Calculated properties

Mg4BiSbP2O12 [#38] / MACE-MPA-0 (machine-learned potential) / Voigt–Reuss–Hill shear modulus 38.16 GPa / Young's modulus E in the Hill approximation 99.16 GPa / highest Γ-point phonon frequency of the simulation cell 1089 cm^-1 / alloy formation enthalpy from the Cmcm parent compounds Mg2BiPO6 and Mg2SbPO6 -2.169 meV atom⁻¹ / ν (Hill average) 0.299 / longitudinal sound velocity v_l (polycrystalline) 5.460 km/s
CsKCdPb [#40] / MACE-MPA-0+D3(BJ) (machine-learned potential) / Voigt–Reuss–Hill shear modulus 5.05 GPa / Young's modulus E in the Hill approximation 13.26 GPa / ν (Hill average) 0.313
InAl3As2P2 [Pmm2] / PBEsol / Voigt–Reuss–Hill shear modulus 38.71 GPa / Young's modulus E in the Hill approximation 98.98 GPa / alloy formation enthalpy from the Pmm2 parent compounds InAl3As4 and InAl3P4 7.566 meV atom⁻¹ / ν (Hill average) 0.279 / estimated Vickers hardness (empirical correlation) 5.845 GPa / longitudinal sound velocity v_l (polycrystalline) 5.828 km/s
Ta2NbVN4 [#187] / SevenNet-0 (machine-learned potential) / Voigt–Reuss–Hill shear modulus 119.2 GPa / Young's modulus E in the Hill approximation 319.3 GPa / elastic constant C11 507.2 GPa / elastic constant C12 254.8 GPa / elastic constant C13 187.1 GPa / elastic constant C33 733.9 GPa
Li2ZnGeO4 [#31] / MACE-MPA-0 (machine-learned potential) / Voigt–Reuss–Hill shear modulus 43.16 GPa / Young's modulus E in the Hill approximation 111.0 GPa / ν (Hill average) 0.286 / longitudinal sound velocity v_l (polycrystalline) 6.040 km/s / transverse sound velocity v_t of the polycrystalline aggregate 3.305 km/s / elastic Debye temperature θ_D 488.4 K
Ir2Ni10CuAu3 [Pmmm] / SevenNet-l3i5 (machine-learned potential) / Voigt–Reuss–Hill shear modulus 62.61 GPa / Young's modulus E in the Hill approximation 169.9 GPa / highest Γ-point phonon frequency of the simulation cell 256.1 cm^-1 / alloy formation enthalpy from the Immm parent compounds IrNi5Cu2 and IrNi5Au2 2.141 meV atom⁻¹ / ν (Hill average) 0.357 / longitudinal sound velocity v_l (polycrystalline) 4.613 km/s
MgSnPAs [#9] / SevenNet-0+D3(BJ) (machine-learned potential) / Voigt–Reuss–Hill shear modulus 17.66 GPa / Young's modulus E in the Hill approximation 48.03 GPa / ν (Hill average) 0.360 / longitudinal sound velocity v_l (polycrystalline) 4.489 km/s / transverse sound velocity v_t of the polycrystalline aggregate 2.101 km/s / elastic Debye temperature θ_D 238.2 K
RbTl3La2In2O8 [#12] / MACE-MPA-0 (machine-learned potential) / Voigt–Reuss–Hill shear modulus 27.67 GPa / Young's modulus E in the Hill approximation 74.13 GPa / highest Γ-point phonon frequency of the simulation cell 449.8 cm^-1 / ν (Hill average) 0.339 / longitudinal sound velocity v_l (polycrystalline) 3.857 km/s / transverse sound velocity v_t of the polycrystalline aggregate 1.902 km/s
Cd5ZnS2Se4 [#157] / Stillinger-Weber (force field) / Voigt–Reuss–Hill shear modulus 34.02 GPa / Young's modulus E in the Hill approximation 85.32 GPa / elastic constant C11 105.6 GPa / elastic constant C12 36.30 GPa / elastic constant C13 31.84 GPa / elastic constant C33 108.7 GPa
Co2Cu2Al [#166] / MACE-MPA-0 (machine-learned potential) / Voigt–Reuss–Hill shear modulus 51.75 GPa / Young's modulus E in the Hill approximation 137.7 GPa / elastic constant C11 231.0 GPa / elastic constant C12 103.3 GPa / elastic constant C13 71.25 GPa / elastic constant C33 263.8 GPa
RuNi5Cu2 [#71] / SevenNet-l3i5 (machine-learned potential) / Voigt–Reuss–Hill shear modulus 72.17 GPa / Young's modulus E in the Hill approximation 194.0 GPa / ν (Hill average) 0.344 / longitudinal sound velocity v_l (polycrystalline) 5.669 km/s / transverse sound velocity v_t of the polycrystalline aggregate 2.765 km/s / elastic Debye temperature θ_D 410.1 K
Sc4NiPt3Se14 [#166] / PET-OMat-S (machine-learned potential) / Voigt–Reuss–Hill shear modulus 31.29 GPa / Young's modulus E in the Hill approximation 83.72 GPa / highest Γ-point phonon frequency of the simulation cell 258.6 cm^-1 / alloy formation enthalpy from the Fd-3m parent compounds Sc2Ni2Se7 and Sc2Pt2Se7 1.654 meV atom⁻¹ / ν (Hill average) 0.338 / longitudinal sound velocity v_l (polycrystalline) 4.412 km/s
Hf3In [#194] / SevenNet-0 (machine-learned potential) / Voigt–Reuss–Hill shear modulus 13.41 GPa / Young's modulus E in the Hill approximation 38.67 GPa / elastic constant C11 142.2 GPa / elastic constant C12 110.1 GPa / elastic constant C13 91.61 GPa / elastic constant C33 130.9 GPa
ordered AgInS0.5TeSe0.5 [#5] / PET-OMat-S (machine-learned potential) / Voigt–Reuss–Hill shear modulus 13.52 GPa / Young's modulus E in the Hill approximation 36.41 GPa / highest Γ-point phonon frequency of the simulation cell 262.3 cm^-1 / alloy formation enthalpy from the C2 parent compounds Ag2In2STe3 and Ag2In2SSe3 8.537 meV atom⁻¹ / ν (Hill average) 0.346 / longitudinal sound velocity v_l (polycrystalline) 3.243 km/s
Ca4GaP [P4/mmm] / PET-OMat-S (machine-learned potential) / Voigt–Reuss–Hill shear modulus 18.11 GPa / Young's modulus E in the Hill approximation 45.99 GPa / elastic constant C11 52.42 GPa / elastic constant C12 34.11 GPa / elastic constant C13 13.62 GPa / elastic constant C33 72.24 GPa
Rb2GeBr2I2 [I4/mmm] / PET-OMat-S+D3(BJ) (machine-learned potential) / Voigt–Reuss–Hill shear modulus 6.39 GPa / Young's modulus E in the Hill approximation 17.00 GPa / elastic constant C11 40.39 GPa / elastic constant C12 7.22 GPa / elastic constant C13 6.27 GPa / elastic constant C33 30.64 GPa
Al2GeTe [#122] / MACE-MPA-0 (machine-learned potential) / Voigt–Reuss–Hill shear modulus 21.85 GPa / Young's modulus E in the Hill approximation 57.32 GPa / elastic constant C11 70.70 GPa / elastic constant C12 43.05 GPa / elastic constant C13 40.43 GPa / elastic constant C33 67.03 GPa
Hf2V3W4 [#71] / PET-MAD-S 1.6 (machine-learned potential) / Voigt–Reuss–Hill shear modulus 66.51 GPa / Young's modulus E in the Hill approximation 176.5 GPa / highest Γ-point phonon frequency of the simulation cell 285.1 cm^-1 / alloy formation enthalpy from the I4/mmm parent compounds Hf5W4 and V5W4 10.80 meV atom⁻¹ / ν (Hill average) 0.327 / longitudinal sound velocity v_l (polycrystalline) 4.274 km/s
Hg6TeSSe4 [Cm] / Stillinger-Weber (force field) / Voigt–Reuss–Hill shear modulus 18.67 GPa / Young's modulus E in the Hill approximation 50.05 GPa / highest Γ-point phonon frequency of the simulation cell 327.2 cm^-1 / alloy formation enthalpy from the Cmc21 parent compounds Hg3SSe2 and Hg3TeSe2 4.193 meV atom⁻¹ / ν (Hill average) 0.341 / longitudinal sound velocity v_l (polycrystalline) 3.074 km/s
ScRhCoSi2 [#119] / PET-OMat-S (machine-learned potential) / Voigt–Reuss–Hill shear modulus 75.62 GPa / Young's modulus E in the Hill approximation 195.3 GPa / elastic constant C11 238.5 GPa / elastic constant C12 116.0 GPa / elastic constant C13 106.5 GPa / elastic constant C33 271.5 GPa
ordered CuInSi0.5Ge0.5Se4 [#5] / PET-OMAD-S (machine-learned potential) / Voigt–Reuss–Hill shear modulus 18.56 GPa / Young's modulus E in the Hill approximation 47.41 GPa / highest Γ-point phonon frequency of the simulation cell 414.4 cm^-1 / alloy formation enthalpy from the I-4 parent compounds CuInSiSe4 and CuInGeSe4 0.486 meV atom⁻¹ / ν (Hill average) 0.277 / longitudinal sound velocity v_l (polycrystalline) 3.389 km/s
La2AsSe [#141] / PET-OMAD-S (machine-learned potential) / Voigt–Reuss–Hill shear modulus 19.40 GPa / Young's modulus E in the Hill approximation 53.61 GPa / elastic constant C11 164.2 GPa / elastic constant C12 29.81 GPa / elastic constant C13 31.48 GPa / elastic constant C33 165.7 GPa
FeCo2Pt5Ni2 [#10] / PET-OMat-S (machine-learned potential) / Voigt–Reuss–Hill shear modulus 101.3 GPa / Young's modulus E in the Hill approximation 255.7 GPa / ν (Hill average) 0.262 / longitudinal sound velocity v_l (polycrystalline) 4.458 km/s / transverse sound velocity v_t of the polycrystalline aggregate 2.532 km/s / elastic Debye temperature θ_D 353.6 K
TaTiNb16 [C2/m] / PET-MAD-S 1.6 (machine-learned potential) / Voigt–Reuss–Hill shear modulus 11.36 GPa / Young's modulus E in the Hill approximation 32.95 GPa / highest Γ-point phonon frequency of the simulation cell 186.5 cm^-1 / alloy formation enthalpy from the I4/mmm parent compounds TaNb8 and TiNb8 -1.615 meV atom⁻¹ / ν (Hill average) 0.450 / longitudinal sound velocity v_l (polycrystalline) 3.793 km/s